formula & space group & theory & result \\
\hline
EuFe$_4$Al$_8$ & I4/mmm & DFT (r2SCAN) & spectral position of the reflectivity minimum 510 nm; dip reflectance 45 % \\
WCrIr$_2$ & Pmm2 & DFT (r2SCAN) & shear modulus μ 164 GPa; modulus of elasticity 415 GPa; Poisson's ratio (μ) 0.27; ρ 18 g/cc; K 295 GPa; Ranganathan–Ostoja-Starzewski anisotropy index 0.18 \\
La$_2$PdAu$_3$Si$_4$ & P$\bar{4}$m2 & DFT (r2SCAN) & L* value 76; a* (CIELAB colour) -1; colour coordinate b* -1; colour coordinate C* (CIELAB) 1 \\
SrAuAl & P2$_1$3 & DFT (r2SCAN) & optical absorption per unit volume of a small spherical particle in water between 400 and 700 nm 24 μm²/μm³; optical absorption per unit volume of a small spherical particle in water between 700 and 1350 nm 4.8 μm²/μm³ \\
trigonal K1 Na1 O3 Te1 & P-3, no. 147 & DFT (r2SCAN) & first-neighbor distance r(Te–O) 1.86 Å; first-neighbor distance r(Na–O) 2.37 Å; first-neighbor distance r(K–O) 2.68 Å \\
C$_3$H$_5$NO$_3$ & P2$_1$/c & r²SCAN+rVV10 & electron DOS mass m$_{de}$ 4.2 m0; N$_c$ at 300 K 2.2e+20 cm^-3; energy separation to the next conduction band 0.03 eV; m$_h$ 4.7 m0; density-of-states mass m$_d$* for holes 7.0 m0; effective density of states in the valence band at 300 K 4.6e+20 cm^-3 \\
CaYZn & I4mm & DFT (r2SCAN) & Ca 3d projected DOS at the Fermi level (states/eV per Ca atom) 0.48; Y 4d projected DOS at the Fermi level (states/eV per Y atom) 1.32; Zn 3d projected DOS at the Fermi level (states/eV per Zn atom) 0.015 \\
Ti4AuC2 & Cmcm & DFT (r2SCAN) & optical absorption per unit volume of a small spherical particle in water between 400 and 700 nm 14 μm²/μm³; optical absorption per unit volume of a small spherical particle in water between 700 and 1350 nm 6.4 μm²/μm³ \\